First-principles data

HSE06 + spin-orbit coupling gives the interface of Ge₀.₉₃₇₅Sn₀.₀₆₂₅ with Si₀.₃₁₂₅Ge₀.₆₈₇₅, coherently strained to (001)-oriented Si₀.₃₁₂₅Ge₀.₆₈₇₅ an electron barrier from the first layer into the second layer of -0.0344 eV, a hole barrier from the first layer into the second layer of 0.454 eV, a calculated E_g(first layer) of 0.512 eV and a calculated E_g(second layer) of 0.931 eV.

a dielectric-dependent hybrid + spin-orbit coupling gives the interface of PbTiO₃ with CaSnO₃, coherently strained to (001)-oriented PbSn₀.₇₅Ti₀.₂₅O₃ (remark: this method failed a lab check: barrier for electrons) an electron barrier from the first layer into the second layer of 0.431 eV.

HSE06 + spin-orbit coupling gives the interface of In₀.₇₅Ga₀.₂₅As with In₀.₁₂₅Al₀.₈₁₂₅Ga₀.₀₆₂₅As₀.₅₆₂₅Sb₀.₄₃₇₅, coherently strained to (001)-oriented InP an electron barrier from the first layer into the second layer of 1.07 eV, a hole barrier from the first layer into the second layer of 0.0342 eV, a calculated E_g(first layer) of 0.448 eV and a calculated E_g(second layer) of 1.55 eV.

HSE06 + spin-orbit coupling gives the interface of In₀.₅Ga₀.₅As with In₀.₆₂₅Al₀.₃₇₅P, coherently strained to (001)-oriented InP an electron barrier from the first layer into the second layer of 0.793 eV, a hole barrier from the first layer into the second layer of 0.492 eV, a calculated E_g(first layer) of 0.652 eV and a calculated E_g(second layer) of 1.94 eV.

HSE06 + spin-orbit coupling gives the interface of In₀.₇₅Al₀.₂₅As₀.₇₅Sb₀.₂₅ with InAs₀.₇₅Sb₀.₂₅, coherently strained to (001)-oriented InAs an electron barrier from the first layer into the second layer of -0.307 eV, a hole barrier from the first layer into the second layer of -0.184 eV, a calculated E_g(first layer) of 0.554 eV and a calculated E_g(second layer) of 0.0625 eV.

HSE06 + spin-orbit coupling gives the interface of CdTe with Zn₀.₁₈₇₅Mg₀.₈₁₂₅Te, coherently strained to (110)-oriented CdTe an electron barrier from the first layer into the second layer of 0.736 eV, a hole barrier from the first layer into the second layer of 0.492 eV, a calculated E_g(first layer) of 1.27 eV and a calculated E_g(second layer) of 2.49 eV.

HSE06 + spin-orbit coupling gives In0.9375Ga0.0625As/AlSb on In0.875Al0.125As(001) an electron barrier from the first layer into the second layer of 1.29 eV, a hole barrier from the first layer into the second layer of -0.277 eV, a calculated E_g(first layer) of 0.322 eV and a calculated E_g(second layer) of 1.33 eV.

HSE06 + spin-orbit coupling gives the interface of Zn₀.₅Cd₀.₅Se with Cd₀.₁₂₅Mg₀.₈₇₅S₀.₃₁₂₅Se₀.₆₈₇₅, coherently strained to (001)-oriented InP an electron barrier from the first layer into the second layer of 0.747 eV, a hole barrier from the first layer into the second layer of 0.795 eV, a calculated E_g(first layer) of 1.75 eV and a calculated E_g(second layer) of 3.29 eV.

a dielectric-dependent hybrid + spin-orbit coupling predicts that the interface of CaSnO₃ with NaSbO₃, coherently strained to (001)-oriented NdGaO₃ (remark: this method failed a lab check: barrier for electrons) has an electron barrier from the first layer into the second layer of -1.93 eV.

HSE06 + spin-orbit coupling predicts that the interface of In₀.₃₁₂₅Ga₀.₆₈₇₅As with AlAs₀.₇₅P₀.₂₅, coherently strained to (001)-oriented In₀.₂₅Al₀.₇₅As has an electron barrier from the first layer into the second layer of 0.380 eV, a hole barrier from the first layer into the second layer of 0.557 eV, a calculated E_g(first layer) of 0.801 eV and a calculated E_g(second layer) of 1.74 eV.

HSE06 + spin-orbit coupling predicts that Ge/Si0.375Ge0.625 on Si(001) has an electron barrier from the first layer into the second layer of -0.169 eV, a hole barrier from the first layer into the second layer of 0.406 eV, a calculated E_g(first layer) of 0.455 eV and a calculated E_g(second layer) of 0.693 eV.

HSE06 + spin-orbit coupling predicts that the interface of In₀.₄₃₇₅Ga₀.₅₆₂₅As with Al₀.₄₃₇₅Ga₀.₅₆₂₅As, coherently strained to (001)-oriented GaAs has an electron barrier from the first layer into the second layer of 0.719 eV, a hole barrier from the first layer into the second layer of 0.412 eV, a calculated E_g(first layer) of 0.784 eV and a calculated E_g(second layer) of 1.92 eV.

HSE06 + spin-orbit coupling gives the interface of In₀.₇₅Ga₀.₂₅As with In₀.₁₂₅Al₀.₆₈₇₅Ga₀.₁₈₇₅As₀.₆₂₅Sb₀.₃₇₅, coherently strained to (001)-oriented InP an electron barrier from the first layer into the second layer of 1.10 eV, a hole barrier from the first layer into the second layer of 0.00436 eV, a calculated E_g(first layer) of 0.448 eV and a calculated E_g(second layer) of 1.55 eV.

HSE06 + spin-orbit coupling gives Si0.8125Ge0.1875/Ge on Si(001) an electron barrier from the first layer into the second layer of 0.337 eV, a hole barrier from the first layer into the second layer of -0.863 eV, a calculated E_g(first layer) of 0.980 eV and a calculated E_g(second layer) of 0.455 eV.

HSE06 + spin-orbit coupling predicts that the interface of Al₀.₆₂₅Ga₀.₃₇₅N with Al₀.₇₅Ga₀.₂₅N, coherently strained to (0001)-oriented Al₀.₃₁₂₅Ga₀.₆₈₇₅N has an electron barrier from the first layer into the second layer of 0.187 eV, a calculated E_g(first layer) of 4.46 eV and a calculated E_g(second layer) of 4.70 eV.

HSE06 + spin-orbit coupling predicts that the interface of GaAs₀.₅Sb₀.₅ with AlAs, coherently strained to (001)-oriented In₀.₀₁₂₅Al₀.₉₈₇₅As has an electron barrier from the first layer into the second layer of -0.116 eV, a hole barrier from the first layer into the second layer of 1.24 eV, a calculated E_g(first layer) of 0.863 eV and a calculated E_g(second layer) of 1.98 eV.

HSE06 + spin-orbit coupling gives In0.625Al0.375As/InP on In0.5Ga0.5As(001) an electron barrier from the first layer into the second layer of -0.0472 eV, a hole barrier from the first layer into the second layer of 0.286 eV, a calculated E_g(first layer) of 1.15 eV and a calculated E_g(second layer) of 1.39 eV.

HSE06 + spin-orbit coupling predicts that Ge/GaAs0.375Sb0.625 on In0.3125Al0.25Ga0.4375As(110) (remark: this method failed a lab check: barrier for electrons) has an electron barrier from the first layer into the second layer of 0.468 eV.

HSE06 + spin-orbit coupling predicts that the interface of Hg₀.₆₈₇₅Zn₀.₃₁₂₅S₀.₀₆₂₅Te₀.₉₃₇₅ with Zn₀.₁₂₅Cd₀.₈₇₅Se₀.₃₇₅Te₀.₆₂₅, coherently strained to (001)-oriented CdTe has an electron barrier from the first layer into the second layer of 0.495 eV, a hole barrier from the first layer into the second layer of 0.423 eV, a calculated E_g(first layer) of 0.143 eV and a calculated E_g(second layer) of 1.06 eV.

a dielectric-dependent hybrid + spin-orbit coupling predicts that NaSbO3/AgTaO3 on LSAT(001) (remark: this method failed a lab check: barrier for electrons) has an electron barrier from the first layer into the second layer of 1.07 eV.

HSE06 + spin-orbit coupling predicts that the interface of Al₀.₆₂₅Ga₀.₃₇₅N with AlN, coherently strained to (101̄0)-oriented In₀.₀₆₂₅Al₀.₉₃₇₅N has an electron barrier from the first layer into the second layer of 0.548 eV, a calculated E_g(first layer) of 4.64 eV and a calculated E_g(second layer) of 5.55 eV.

HSE06 + spin-orbit coupling predicts that the interface of In₀.₁₂₅Ga₀.₈₇₅As₀.₁₂₅Sb₀.₈₇₅ with In₀.₂₅Al₀.₃₇₅Ga₀.₃₇₅As₀.₂₅Sb₀.₇₅, coherently strained to (001)-oriented GaSb has an electron barrier from the first layer into the second layer of 0.183 eV, a hole barrier from the first layer into the second layer of 0.224 eV, a calculated E_g(first layer) of 0.404 eV and a calculated E_g(second layer) of 0.811 eV.

HSE06 + spin-orbit coupling gives the interface of GaP₀.₃₇₅Sb₀.₆₂₅ with InP, coherently strained to (110)-oriented In₀.₀₆₂₅Ga₀.₉₃₇₅As an electron barrier from the first layer into the second layer of -0.124 eV, a hole barrier from the first layer into the second layer of 0.795 eV, a calculated E_g(first layer) of 0.714 eV and a calculated E_g(second layer) of 1.39 eV.

HSE06 + spin-orbit coupling predicts that the interface of In₀.₅₆₂₅Al₀.₀₆₂₅Ga₀.₃₇₅As with In₀.₀₆₂₅Al₀.₉₃₇₅As, coherently strained to (001)-oriented InP has an electron barrier from the first layer into the second layer of 0.643 eV, a hole barrier from the first layer into the second layer of 0.325 eV, a calculated E_g(first layer) of 0.691 eV and a calculated E_g(second layer) of 1.66 eV.